When RuPd7 (Fm-3m) is calculated with DFT-r2SCAN, the reflectivity for light of wavelength 450 nm is 68 %, the reflectivity for light of wavelength 550 nm is 71 %, the reflectivity for light of wavelength 633 nm is 75 % and the reflectivity for light of wavelength 650 nm is 76 %. When MnFe3 (Pm-3n) is calculated with DFT-r2SCAN, the reflectivity for light of wavelength 450 nm is 57 %, the reflectivity for light of wavelength 550 nm is 55 %, the reflectivity for light of wavelength 633 nm is 62 % and the reflectivity for light of wavelength 650 nm is 64 %.